{"compound": "tetragonal AgGaSi₂As₄", "space_group": "I4̄", "system": "temperature: 300, grain: 50", "method": "Boltzmann equation in PET-MAD, on a structure that the potential relaxed and DFT didn't", "mean phonon thermal conductivity κ_ph at 300 K and 50 nm grain size from the Boltzmann transport equation with a machine-learned interatomic potential [W/mK]": 2.91}
{"compound": "cubic CsMnF₃", "space_group": "Pm3̄m", "system": "temperature: 300, grain: 50", "method": "Boltzmann equation in PET-OMat, on a structure that the potential relaxed and DFT didn't", "mean phonon thermal conductivity κ_ph at 300 K and 50 nm grain size from the Boltzmann transport equation with a machine-learned interatomic potential [W/mK]": 1.89}
{"compound": "rhombohedral MgW₆O₁₂", "space_group": "R3", "system": "temperature: 300, grain: 50", "method": "Boltzmann equation in PET-MAD, on a structure that the potential relaxed and DFT didn't", "mean phonon thermal conductivity κ_ph at 300 K and 50 nm grain size from the Boltzmann transport equation with a machine-learned interatomic potential [W/mK]": 3.05}
{"compound": "tetragonal BaCu₂O₂", "space_group": "I4₁/amd", "system": "temperature: 300, grain: 50", "method": "Boltzmann equation in PET-MAD, on a structure that the potential relaxed and DFT didn't", "mean phonon thermal conductivity κ_ph at 300 K and 50 nm grain size from the Boltzmann transport equation with a machine-learned interatomic potential [W/mK]": 1.82}
{"compound": "rhombohedral YIn₄GaN₆", "space_group": "R3m", "system": "temperature: 300, grain: 50", "method": "Boltzmann equation in PET-MAD, on a structure that the potential relaxed and DFT didn't", "mean phonon thermal conductivity κ_ph at 300 K and 50 nm grain size from the Boltzmann transport equation with a machine-learned interatomic potential [W/mK]": 6.93}
{"compound": "hexagonal BaNiO₃", "space_group": "P6₃/mmc", "system": "temperature: 300, grain: 50", "method": "Boltzmann equation in PET-MAD, on a structure that the potential relaxed and DFT didn't", "mean phonon thermal conductivity κ_ph at 300 K and 50 nm grain size from the Boltzmann transport equation with a machine-learned interatomic potential [W/mK]": 11.92}
{"compound": "rhombohedral SrThAs₂", "space_group": "R3̄m", "system": "temperature: 300, grain: 50", "method": "Boltzmann equation in PET-MAD, on a structure that the potential relaxed and DFT didn't", "mean phonon thermal conductivity κ_ph at 300 K and 50 nm grain size from the Boltzmann transport equation with a machine-learned interatomic potential [W/mK]": 2.78}
{"compound": "rhombohedral AgFeO₂", "space_group": "R3̄m", "system": "temperature: 300, grain: 50", "method": "Boltzmann equation in PET-OMat, on a structure that the potential relaxed and DFT didn't", "mean phonon thermal conductivity κ_ph at 300 K and 50 nm grain size from the Boltzmann transport equation with a machine-learned interatomic potential [W/mK]": 9.94}
{"compound": "monoclinic AgMnO₂", "space_group": "C2/m", "system": "temperature: 300, grain: 50", "method": "Boltzmann equation in PET-OMat, on a structure that the potential relaxed and DFT didn't", "mean phonon thermal conductivity κ_ph at 300 K and 50 nm grain size from the Boltzmann transport equation with a machine-learned interatomic potential [W/mK]": 10.04}
{"compound": "tetragonal CdMnO₂", "space_group": "I4̄2d", "system": "temperature: 300, grain: 50", "method": "Boltzmann equation in PET-OMat, on a structure that the potential relaxed and DFT didn't", "mean phonon thermal conductivity κ_ph at 300 K and 50 nm grain size from the Boltzmann transport equation with a machine-learned interatomic potential [W/mK]": 5.16}
{"compound": "trigonal SrBeAsH", "space_group": "P3m1", "system": "temperature: 300, grain: 50", "method": "Boltzmann equation in PET-MAD, on a structure that the potential relaxed and DFT didn't", "mean phonon thermal conductivity κ_ph at 300 K and 50 nm grain size from the Boltzmann transport equation with a machine-learned interatomic potential [W/mK]": 8.44}
{"compound": "cubic Cu₆HfO₈", "space_group": "Fm3̄m", "system": "temperature: 300, grain: 50", "method": "Boltzmann equation in PET-OMat, on a structure that the potential relaxed and DFT didn't", "mean phonon thermal conductivity κ_ph at 300 K and 50 nm grain size from the Boltzmann transport equation with a machine-learned interatomic potential [W/mK]": 3.91}